[PBE] MgHg2Zn2S5 (space group Imm2): CBM effective mass = 0.13 m_0
[PBE] barium strontium zirconium oxide BaSrZr₂O₆ (space group R3m, no. 160): CBM effective mass = 0.55 m_0
[PBEsol] scheelite-type KO₄I, in the KO₄Br lattice: CBM effective mass = 0.67 m_0
[revPBE] tin strontium titanium oxide SnSrTi₂O₆ (space group P4mm, no. 99) (remark: doubtful): CBM effective mass = 0.73 m_0
[PBEsol] Sc₂ZnSiO₆ (space group P2₁/c, no. 14): CBM effective mass = 2.09 m_0
[PBE] Sc2AlBN4 (space group Cm) (remark: doubtful): CBM effective mass = 1.01 m_0
[PBEsol] lanthanum lutetium yttrium oxide LaLuY₂O₆ (space group Pm, no. 6), [010] axis strained uniaxially by -2% (remark: doubtful): CBM effective mass = 0.97 m_0
[PBEsol] cesium tin sulfide Cs₄SnS₄ (space group P4̄3m, no. 215): CBM effective mass = 0.52 m_0
[LDA] γ-cuprous chloride: CBM effective mass = 0.16 m_0; vs experiment: electron mass 0.43 m_e
[GFN1-xTB (tight binding)] Mo₄S₆SeTe (space group Pm, no. 6) (remark: doubtful: it relaxed to a cell whose proportions differ from the given one's by over 8%): CBM effective mass = 0.85 m_0
[PBEsol] YTeI, nanosheet, in the BiTeI lattice: CBM effective mass = 0.64 m_0
[r²SCAN+D3(BJ)] Mo2Se3Te (space group Imm2), +1.5% biaxial strain in the (010) plane: CBM effective mass = 0.65 m_0
[mBJ] scandium aluminum nitride ScAlN₂ (space group R3̄m, no. 166): CBM effective mass = 0.47 m_0
[RPBE] cubic tricesium hexafluoroaluminate, [111] axis strained uniaxially by +2%: CBM effective mass = 0.46 m_0
[r²SCAN] InGaAl₂S₅O (space group P1, no. 1), -1.5% biaxial strain parallel to (001) (remark: doubtful): CBM effective mass = 0.61 m_0
[r²SCAN] HfPN₃ (space group Amm2, no. 38): CBM effective mass = 0.53 m_0